Simulation summary

Ca2LaIr (Pnma), (001) surface, 9.8 Å film | r²SCAN | DOS near EF (about ±0.2 eV): 0.762 states/eV per atom
CaFe2PSi, (100)-oriented film, about 8 Å thick, with Sr for the outermost Ca | PBEsol+DMFT | maximum long-time d-shell magnetic moment in the paramagnetic phase: 1.426 Bohr magnetons | maximum instantaneous local moment of a d shell: 2.034 Bohr magnetons | quasi-particle mass in units of the bare band mass: 2.824
BrCl3Sb (P1), neutral vacancy on the chlorine sublattice (site 4 of 6), 30-atom cell | rMS-RPBEl | total spin magnetic moment of the cell: 0.999 Bohr magnetons | maximum atom-resolved spin moment: 0.213 Bohr magnetons
Fe4Pt5 (I4/mmm) | PBEsol | DOS near EF (about ±0.4 eV): 0.994 states/eV per atom | degree of spin polarisation around EF: -41.53 % | maximum atom-resolved spin moment: 2.894 Bohr magnetons